First-principles data

- monoclinic hafnia in P21/c, #14, complex formed by a Ca-on-Hf substitution and H at an interstitial site, charge 0, spin 1/2, about C1 symmetry, nucleus: Hf with 7 O at 2.04 to 2.24 Å, 3.45 Å from the atom with the most spin, mean of 2 alike: r2SCAN on HSE06 geometries (remark: this charge is never the stable one) spin density integrated over the atom's Voronoi cell -0.004 electrons
- 4H-silicon carbide, complex formed by a P-on-Si substitution and F at an interstitial site, 4H polytype, charge +1, spin 1/2, on the quasi-cubic site of Si, about C1 symmetry, nucleus: F with 1 Si at 1.64 Å, part of the defect, 2.02 Å from the atom with the most spin: r2SCAN on HSE06 geometries (remark: this charge is never the stable one) spin density integrated over the atom's Voronoi cell 0.087 electrons
- diamond cubic silicon, complex formed by Pt on a lattice site and S on a lattice site, charge 0, spin 1, about C3v symmetry, nucleus: Si with 1 Pt at 2.32 Å and 3 Si at 2.34 to 2.36 Å, 2.32 Å from the atom with the most spin, mean of 3 alike: PBEsol on HSE06 geometries (remark: the ground state is unsure; a mean over unlike nuclei or directions; not a gapped ground state in this method; sensitive to the k-mesh) spin density integrated over the atom's Voronoi cell 0.101 electrons